Simulation summary

According to DFT (LDA), α-krypton difluoride (space group I4/mmm) (at 1 GPa) (remark: doubtful) has a harmonic average of the effective mass of holes over crystal directions of 1.864 m_e.